Computed values

compound & symmetry & system & functional & result \\
\hline
AgMg$_2$Ca$_3$ & #12 & B$_\text{i}^{0}$, 36-atom cell & DFT-PBEsol & mean density of states in a window of roughly ±0.4 eV centred on E$_F$ 0.732 states/eV per atom \\
Ni$_2$Fe & #63 & - & DFT (r2SCAN) & average volume per atom 11.0 A^3/atom \\